According to transition-state theory on r2SCAN+rVV10, bis(cyclopentadienyl)dimethylhafnium adsorbed on a full inhibitor layer of butylphosphonic acid (bound by BuPO3H2 + OH* → PC4H10O3* + H2O; 3.4 per nm²) on a-SiO<sub>2</sub> with a surface OH coverage of 4.1 per nm² (1.45 nm² slab cell, gas phase at 10 Pa) (remark: not checked against measurements; one patch of a glass that a learned potential made; the slab has a lower form; with estimated vibrations) has a log10 of the fractional coverage of physisorbed or chemisorbed intact molecules in equilibrium with the gas at 250 °C, not counting reactions of -7.8.
According to transition-state theory on rev-vdW-DF2//r2SCAN+rVV10, pentakis(dimethylamido)tantalum adsorbed on a full inhibitor layer of butanethiol (bound by BuSH → C4H9* + S* + ½ H2; 2.7 per nm²), less one molecule per cell, on clean tungsten (110) surface (1.48 nm² slab cell, gas phase at 10 Pa) (remark: not checked against measurements; the inhibitors move aside, over an unknown barrier; with estimated vibrations) has a log10 of the fractional coverage of physisorbed or chemisorbed intact molecules in equilibrium with the gas at 250 °C, not counting reactions of -6.2.
According to transition-state theory on HSE06-D3(BJ)//r2SCAN+rVV10, tricarbonyl(trimethylenemethane)ruthenium adsorbed on a full inhibitor layer of 1,2,4-triazole (bound by triazole + NH2* → C2H2N3* + NH3; 3.4 per nm²), less one molecule per cell, on amorphous Si<sub>3</sub>N<sub>4</sub> with surface densities of 4.3 NH<sub>2</sub> and 4.3 NH per nm² (1.16 nm² slab cell, gas phase at 10 Pa) (remark: not checked against measurements; one patch of a glass that a learned potential made; the slab has a lower form; with estimated vibrations) has a log10 of the fractional coverage of physisorbed or chemisorbed intact molecules in equilibrium with the gas at 250 °C, not counting reactions of -6.8.
According to transition-state theory on rev-vdW-DF2//r2SCAN+rVV10, bis(2,4-dimethylpentadienyl)ruthenium adsorbed on a full inhibitor layer of bis(dimethylamino)dimethylsilane (bound by SiMe2(NMe2)2 → SiC6H17N2* + ½ H2; 1.9 per nm²) on clean ruthenium (0001) surface (1.57 nm² slab cell, gas phase at 10 Pa) (remark: not checked against measurements; with estimated vibrations) has a log10 of the fractional coverage of physisorbed or chemisorbed intact molecules in equilibrium with the gas at 250 °C, not counting reactions of -9.6.
At the transition-state theory on r2SCAN+rVV10 level, bis(ethylcyclopentadienyl)ruthenium adsorbed on a full inhibitor layer of pyrrole (bound by pyrrole → C4H4N* + ½ H2; 3.9 per nm²) on clean TiN(100) (1.78 nm² slab cell, gas phase at 10 Pa) (remark: not checked against measurements; the inhibitors move aside, over an unknown barrier; with estimated vibrations) shows a log10 of the fractional coverage of physisorbed or chemisorbed intact molecules in equilibrium with the gas at 250 °C, not counting reactions of -10.4.